Computed values

In experiments on FePt3 (Pm-3m), the ordered moment is 3.3 μB (for Fe). Within r²SCAN+rVV10, FePt3 intermetallic (P4/mmm) is found to have a density of states within about 0.4 eV of the Fermi level of 0.687 states/eV per atom and a largest spin moment on one atom of 3.613 μB.
Within DFT-PBEsol, Au2Zn3 intermetallic (P-3m1) is found to have a density of states within about 0.4 eV of the Fermi level of 0.329 states/eV per atom.
Cu substituting for Zn (6-fold site) in NiZn2O4 (Imma) (1 in 8) was studied in DFT-PBEsol, where its density of states within about 0.4 eV of the Fermi level equals 0.414 states/eV per atom.
Within HSE12, a substitutional Si impurity at the vanadium site (12-fold site) in vanadium selenide V5Se4 (I4/m) (10% Si substitution) is found to have a density of states within about 0.4 eV of the Fermi level of 0.157 states/eV per atom.
Within rVV10, NbWS3Se (P3m1) is found to have a density of states within about 0.4 eV of the Fermi level of 0.404 states/eV per atom, a shear modulus (Hill average) of 28.08 GPa, a Young's modulus (Hill average) of 72.14 GPa, an elastic constant C11 of 181.7 GPa, an elastic constant C12 of 54.50 GPa and an elastic constant C13 of 12.80 GPa.
Within DFT-PBEsol, a substitutional Sn impurity at the Si site in magnesium lanthanum palladium silicide MgLaPdSi2 (I-4m2) (1 of 10 replaced) is found to have a density of states within about 0.4 eV of the Fermi level of 0.265 states/eV per atom.
A neutral Rh antisite on the W site in WRh5 intermetallic (P-62m) (36-atom supercell) was studied in rMS-RPBEl, where its density of states within about 0.4 eV of the Fermi level equals 1.085 states/eV per atom.
Sr substituting for La in LaNi2Al3 (P6/mmm) (1 in 9) was studied in hybrid DFT (HSE06), where its density of states within about 0.4 eV of the Fermi level equals 0.492 states/eV per atom.